Simulation summary

[r²SCAN+D3(BJ)] Ca2Ti3O8 (space group C2/m), (110) surface, 10.4 Å film: γ_surf = 1.17 J/m^2
[LDA] CaCu9Cd2, (100) film, about 8 Å thick, with Hg for the outermost Cd: density of states within about 0.2 eV of the Fermi energy = 0.358 states/eV per atom
[HSE06] mitrofanovite Pt3Te4 (space group R-3m), Fe substituting for Pt (next to 3 Pt and 3 Te), 1 in 12: net magnetic moment of the simulation cell (spin only) = 3.047 μ_B, maximum spin magnetic moment on a single atom = 3.328 μ_B
[HSE06] IrNi3 (space group P4/mmm), (110) surface, 11.0 Å film (remark: doubtful: the cells may be in different spin or electronic states, so their differences needn't come from the stated change): net magnetization = 0.98 Bohr magnetons per atom
[r2SCAN] MnFe2Ni3 (space group Amm2, orthorhombic), (110) slab, film thickness 6.1 Å: γ_surf = 2.30 J/m^2
[HSE06] ordered Ge1.75Si0.25C (space group P3m1, trigonal), Va_C[0] (site 4 of 4), 36 atoms per supercell: density of states within about 0.4 eV of the Fermi energy = 0.163 states/eV per atom
[PBEsol] Ta2MoN3 (space group P-6m2, hexagonal), P_N (next to 6 Ta), 1 out of 12: substitution energy = 3.08 eV
[r2SCAN] La3FeGa3Ge2 (space group P-62m), (10-10) surface, 6.2 Å film: nearest-neighbor distance averaged over all atoms = 2.653 angstrom, slab thickness between the outermost nuclei = 4.845 angstrom, shortest nearest-neighbor distance = 2.503 angstrom
[r2SCAN] ordered AlAs0.25Sb0.75 (space group I-42m, tetragonal), As_i[0], 32 atoms per supercell: computed max. energy gap near E_F = 0.745 eV, computed HOMO-LUMO energy gap ΔE_HL = 0.000 eV
[LDA] WV3Se8 (space group Cm), sheet, 2 layers: net magnetization = 0.09 Bohr magnetons per atom
[r2SCAN] SrCu3O4 (space group Cmmm, orthorhombic), In_Cu (site 1 of 2), 1 out of 12 (remark: doubtful): substitution energy = -0.25 eV
[r2SCAN] Sr2RhGa (space group R3m, rhombohedral), (11-20) slab, film thickness 4.3 Å: work function φ = 2.49 eV
[v2-sregTM] VSe2 (space group Cmce, orthorhombic), nanosheet, 4 ML: computed VBM–CBM gap = 0.00 eV
[PBEsol] CaRhSiN (space group P4/nmm, tetragonal): E_f = -1.11 eV atom⁻¹
[WC] rock-salt KBr (space group Fm-3m, cubic), (001) slab, film thickness 9.8 Å: electron affinity χ = 1.54 eV [measured: KBr (Fm-3m): electron affinity 0.8 eV]
[PBEsol] Cu3AgZn2Ge2Se8 (space group C2): E_f = -0.31 eV atom⁻¹
[TM] Ti2NbAl9 (space group I4/mmm, tetragonal), Sc_Ti, 1 out of 8 (remark: doubtful: it includes the strain energy of another functional's geometry): substitution energy = 0.38 eV
[r²SCAN+rVV10] Y6CoBr10 (space group P-1): maximum spin magnetic moment on a single atom = 0.388 μ_B
[SCAN+rVV10] NaCrSe2 (space group P-3m1), Mn substituting for Cr, 1 in 9: net magnetic moment of the simulation cell (spin only) = 28 μ_B, maximum spin magnetic moment on a single atom = 4.046 μ_B
[PBEsol] Co7Ni (space group Immm, orthorhombic): V/N = 10.4 Å³ per atom
[BEEF-vdW] Rh5Sn (space group Cmmm): density of states within about 0.4 eV of the Fermi energy = 1.209 states/eV per atom
[WC] TiRu2Ni (space group P4/mmm, tetragonal): computed VBM–CBM gap = 0.00 eV
[PBEsol] GeO2 (space group Ama2, orthorhombic), P_O (site 2 of 3), 1 out of 24: substitution energy = 4.14 eV
[PBEsol] HfZr2Ni4Ge2Si2 (space group Immm, orthorhombic): v_L (polycrystal) = 6.173 km/s, S-wave velocity of the polycrystalline material = 3.573 km/s, θ_D from the mean sound velocity = 487.4 K
[HSE06] LaTlI, neutral I-on-Tl antisite in a sheet, 24-atom cell, from the pure elements (remark: doubtful: it includes the strain energy of another functional's geometry): energy of formation = 0.93 eV
[HSE06] HfRh3Ge2 (space group P63/mmc), neutral Hf-on-Rh antisite (14-fold site), 36-atom cell: density of states within about 0.4 eV of the Fermi energy = 0.263 states/eV per atom
[SOGGA] K6MnTe4 (space group P6_3mc, hexagonal): maximum spin magnetic moment on a single atom = 4.208 μ_B
[PET-OMat-S (machine-learned potential)] ordered AgCdGaTe0.5Se2.5 (space group P1, triclinic): E_f = -0.47 eV atom⁻¹
[PBEsol] olivine CoPO4, Ni_Co, Ni doping level: 25% (remark: not the ground state; doubtful: the moment doesn't fit the electron count, so bands are partly filled on this k-mesh): net magnetic moment of the simulation cell (spin only) = 12.43 μ_B, maximum spin magnetic moment on a single atom = 2.854 μ_B
[r2SCAN] MoPtNi2 (space group Pnma, orthorhombic), Al_Pt, 1 out of 8: a-axis lattice constant = 9.247 angstrom, unit-cell edge length b = 4.306 angstrom, unit-cell parameter c = 5.143 angstrom, average distance from the dopant site to its 12 nearest neighbors = 2.613 angstrom, lattice volume change on a per-atom basis = -0.204 %
[PBEsol] Pb4Se3Te (space group I4/mmm), neutral Te interstitial, 32-atom cell, from the pure elements: energy of formation = 2.23 eV
[r²SCAN+rVV10+SOC] K2Sc2Bi2Se (space group I4/mmm, tetragonal), Va_Sc[0], 35 atoms per supercell (remark: doubtful: the cell, or its vacuum, may be too small for this result): density of states within about 0.4 eV of the Fermi energy = 0.303 states/eV per atom